Calculated properties

At the HSE06 on r2SCAN geometries level, an O atom (bonded to 1 In and 2 Ga; 2.76 Å from the defect) (the lower in coupling of 2 such) at an O vacancy holding two H (charge +2; as one H on metal and a hydroxyl; the missing O was bonded to 2 In, 1 Ga and 1 Zn; nearest metals Ga at 1.7 Å, Zn at 2.0 Å, In at 2.6 Å, In at 2.9 Å and Ga at 3.1 Å) in low-density a-InGaZnO4 model with ρ = 5.53 g·cm⁻³ (remark: such values missed their lab check; a learned potential made the glass) shows a ¹⁷O quadrupolar coupling constant C_Q of 5.89 MHz.
At the LAK on r2SCAN geometries level, an O atom (bonded to 3 In and 1 Ga at 1.98 to 2.43 Å) in amorphous multicomponent oxide with In, Ga and Zn cations in a mole ratio of 4:1:1 (pristine structure from quench run 3) (remark: such values missed their lab check; a learned potential made the glass; the sign means little, as η is near 1) shows a ¹⁷O quadrupolar coupling constant C_Q of -1.48 MHz.
At the r2SCAN with semicore states level, an O atom (bonded to 1 In and 3 Zn at 1.92 to 2.29 Å) (the lower in coupling of 2 such) in amorphous multicomponent oxide with In, Ga and Zn cations in a mole ratio of 1:1:2 (pristine structure from quench run 6) (remark: such values missed their lab check; a learned potential made the glass; the sign means little, as η is near 1) shows a ¹⁷O quadrupolar coupling constant C_Q of 2.04 MHz.
At the LAK on r2SCAN geometries level, an O atom (bonded to 1 In and 3 Zn at 2.01 to 2.11 Å) in amorphous In-Ga-Zn oxide (In:Ga:Zn = 3:1:2) (defect-free, quenched sample 6) (remark: such values missed their lab check; a learned potential made the glass) shows a ¹⁷O quadrupolar coupling constant C_Q of -1.88 MHz.
At the LAK on r2SCAN geometries level, an O atom (bonded to 1 In and 3 Zn at 1.92 to 2.19 Å) (the lower in coupling of 2 such) in amorphous multicomponent oxide with In, Ga and Zn cations in a mole ratio of 1:1:4 (pristine structure from quench run 3) (remark: such values missed their lab check; a learned potential made the glass) shows a ¹⁷O quadrupolar coupling constant C_Q of 2.87 MHz.
At the r2SCAN meta-GGA level, an O atom (bonded to 3 Ga; 2.67 Å from the defect) at an O vacancy holding one H (charge -1; as H on metal; the missing O was bonded to 3 Ga; nearest metals Ga at 1.5 Å, Ga at 1.7 Å, Ga at 2.2 Å, Ga at 2.9 Å and Ga at 3.4 Å) in am-Ga2O3 (remark: such values missed their lab check; a learned potential made the glass; metals trap two of the electrons, and in HSE06 such forms are almost never as stable as charge +1; includes a lasting rearrangement of the glass) shows a ¹⁷O quadrupolar coupling constant C_Q of 7.21 MHz and an electric-field-gradient (EFG) asymmetry η of 0.52.
At the HSE06 on r2SCAN geometries level, an O atom (bonded to 1 In, 1 Ga and 1 Zn; 2.81 Å from the defect) at an O vacancy holding one H (charge +1; as H on metal; the missing O was bonded to 3 Ga; nearest metals Ga at 1.9 Å, Ga at 2.3 Å, Ga at 2.3 Å, Zn at 2.5 Å and Ga at 3.4 Å) in amorphous multicomponent oxide with In, Ga and Zn cations in a mole ratio of 1:2:1 (remark: such values missed their lab check; a learned potential made the glass) shows a ¹⁷O quadrupolar coupling constant C_Q of 5.90 MHz.
At the HSE06 on r2SCAN geometries level, an O atom (bonded to 3 In; 3.23 Å from the defect) at an O vacancy (charge 0; the missing O was bonded to 1 In and 2 Ga; nearest metals Ga at 1.5 Å, In at 1.9 Å, Ga at 2.4 Å, Ga at 2.7 Å and Ga at 3.5 Å) in a-InGaO (In:Ga = 3:1) (remark: such values missed their lab check; a learned potential made the glass) shows a ¹⁷O quadrupolar coupling constant C_Q of 6.12 MHz.
According to r2SCAN meta-GGA, an O atom (bonded to 2 In and 1 Zn; to 2 In and 2 Zn without the defect; 2.54 Å from the defect) at an O vacancy holding one H (charge +1; as H on metal; the missing O was bonded to 2 In and 2 Zn; nearest metals Zn at 1.8 Å, Zn at 2.3 Å, In at 2.5 Å, In at 2.6 Å and Zn at 2.8 Å) in a-InZnO (In:Zn = 1:3) (remark: such values missed their lab check; a learned potential made the glass) has a ¹⁷O quadrupolar coupling constant C_Q of 4.69 MHz and an electric-field-gradient (EFG) asymmetry η of 0.45.
At the HSE06 on r2SCAN geometries level, an O atom (bonded to 2 Ga and 2 Zn; 3.77 Å from the defect) at interstitial H (charge +1; as a hydroxyl; nearest metals Ga at 2.5 Å, Ga at 2.6 Å, In at 2.9 Å, In at 3.3 Å and Zn at 3.5 Å) in amorphous multicomponent oxide with In, Ga and Zn cations in a mole ratio of 1:3:2 (remark: such values missed their lab check; a learned potential made the glass; the sign means little, as η is near 1) shows a ¹⁷O quadrupolar coupling constant C_Q of 2.84 MHz.
According to LAK on r2SCAN geometries, an O atom (bonded to 4 In; 2.48 Å from the defect) at an O vacancy (charge +2; the missing O was bonded to 4 In; nearest metals In at 1.8 Å, In at 2.2 Å, In at 2.2 Å, In at 2.8 Å and In at 3.6 Å) in amorphous multicomponent oxide with In, Ga and Zn cations in a mole ratio of 5:1:6 (remark: such values missed their lab check; a learned potential made the glass; includes a lasting rearrangement of the glass) has a ¹⁷O quadrupolar coupling constant C_Q of 2.79 MHz.
According to r2SCAN meta-GGA, an O atom (bonded to 3 In and 1 Zn; 3.06 Å from the defect) at interstitial H (charge -1; as a hydroxyl; nearest metals In at 2.5 Å, In at 2.7 Å, Zn at 2.8 Å, Zn at 2.8 Å and In at 2.9 Å) in amorphous multicomponent oxide with In, Ga and Zn cations in a mole ratio of 2:1:1 (remark: such values missed their lab check; a learned potential made the glass; the structure isn't a minimum in HSE06; metals trap two of the electrons, and in HSE06 such forms are almost never as stable as charge +1; includes a lasting rearrangement of the glass; the sign means little, as η is near 1) has a ¹⁷O quadrupolar coupling constant C_Q of 2.96 MHz and an electric-field-gradient (EFG) asymmetry η of 0.99.